FeV2S6 in C2/m, -1% uniaxial strain along [010] by r²SCAN+D3(BJ) => a-axis length 14.86 Å, b lattice parameter 3.150 Å, unit-cell parameter c 6.904 Å, density ρ 3.848 g/cm³, mean NN distance 2.252 Å, distance from vanadium to the closest atom in its first coordination shell 2.179 Å
Hg4ZnSe2Te3 in R3m, +4.5% shear strain between [0001] and [1-100] by HSE06 => computed electronic band gap 0.0 eV
Cu4Al in P2_13, #198, under biaxial strain of +1% in the (110) plane by EAM (force field) => atomic volume 13 Å³ per atom
MgCl2, 2D sheet by WC => ionization energy 8.3 eV
Ca6SbP5 in P31m, #157 by r2SCAN => heat of formation -1.2 eV atom⁻¹
TiAg5 in P4/mmm, #123 by TM => reflectivity R(λ = 589 nm) 62.85 %, refractive index at a wavelength of 589 nm 1.971, extinction coefficient k at 589 nm 3.521, refractive index at a wavelength of 193 nm 1.056, extinction coefficient k at 193 nm 1.603
Ga4B3P7 in Imm2, on the lattice of Al4B3P7 by r2SCAN => hole effective mass mh* harmonically averaged over directions 0.253 m0
NiSi2P3 in Cm, #8, Imm2 configuration by r2SCAN => electronic density of states near the Fermi level (within about 0.4 eV) 0.247 states/eV per atom
Pt4Ag2Se3S3 in P3m1 by MACE-MPA-0 (machine-learned potential) => atomic volume 20 Å³ per atom
Nb2VMo in P4/mmm, #123 by HSE06 => atomic volume 16 Å³ per atom
Ba2MgSb2 in P-3m1, #164 by r2SCAN (remark: doubtful: the cell is unstable against strain in DFT) => elastic stiffness constant C11 24.56 GPa, elastic stiffness constant C12 39.50 GPa, elastic stiffness constant C13 13.39 GPa, elastic stiffness constant C33 54.86 GPa, elastic stiffness constant C44 13.12 GPa
La2V2C3 in C2/m, #12 by GAM => heat of formation 0.2 eV atom⁻¹
Rb2MoBr6 in Fm-3m by rVV10+U => net spin moment 0.2 μB/atom
TaRuCoCu in Pmmm, #47 by HISS => computed electronic band gap 0.0 eV
MgB2GeN4 in I-42m, #121 by r2SCAN => bulk modulus 252 GPa
Mn4Pt2CuAg in C222 by PBEsol => electronic density of states near the Fermi level (within about 0.2 eV) 0.425 states/eV per atom, spin polarization ratio near the Fermi energy -0.37 %, largest atomic spin magnetic moment 3.464 μ_B
C12H8Br2CuN4 in P-1 by rVV10 => net spin moment 0.0 μB/atom
VMnFeGa in F-43m, #216, +2.4% axial strain in the [111] direction by PET-OMat-S (machine-learned potential) => E_strain 5.806 meV/atom, σ_uniaxial (tensile > 0) 6.332 GPa
Co4Ga in I4/m, #87 by r2SCAN => net spin moment 1.3 μB/atom
Sr3Fe2O4I2 in I4/mmm, #139 by LDA => computed electronic band gap 0.0 eV
CSi5 in R32, #155, under biaxial strain of +0.5% in the (0001) plane by GFN1-xTB (tight binding) => E_strain 0.609 meV/atom, mean in-plane stress σ∥ (positive = tensile) 1.094 GPa
Sc5Co4Cu in P4/mmm, #123 by r2SCAN => electronic density of states near the Fermi level (within about 0.2 eV) 0.449 states/eV per atom
Zr2FePd in P4/mmm, #123, parallel spins by PBEsol => a-axis length 3.181 Å, unit-cell parameter c 6.633 Å, density ρ 8.531 g/cm³, mean NN distance 2.760 Å
TlMgSbBr6 in P312, #149, external pressure of 2 GPa by v2-sregTM => hole effective mass mh* harmonically averaged over directions 1.823 m0